Computed values

ωB97X-D3(BJ) gives the reactant complex (RC) of the protolysis TaBr$_{2}$F$_{3}$(g) + HF(g) → TaBrF$_{4}$(g) + HBr(g) (calculated as a singlet) a H–Br distance (bond formed in the reaction) of 2.45 angstrom and a H–Br Mayer BO (bond made in the reaction) of 0.06.

ωB97X-D3(BJ) gives the initial complex formed between W(OH)2Br3 and H2O in the gas phase before protolytic cleavage to W(OH)3Br2 and HBr (spin-1/2 state) a H–Br distance (bond formed in the reaction) of 2.78 angstrom and a H–Br Mayer BO (bond made in the reaction) of 0.03.

ωB97X-D3(BJ) predicts that the transition state for the protolysis reaction TaBr$_{5}$ + CH$_{3}$CH(CH$_{3}$)OH → Ta(CH$_{3}$CH(CH$_{3}$)O)Br$_{4}$ + HBr in the gas phase (singlet-state reaction) has a H···Br separation in the nascent bond of 1.55 angstrom and a Mayer bond order (MBO) of the H–Br bond being formed of 0.70.

ωB97X-V gives the activated complex in the gas-phase protolytic reaction between WHBr$_{4}$ and H$_{2}$ that yields WH$_{2}$Br$_{3}$ and HBr (along the doublet reaction coordinate) a H···Br separation in the nascent bond of 1.65 angstrom and a Mayer bond order (MBO) of the H–Br bond being formed of 0.52.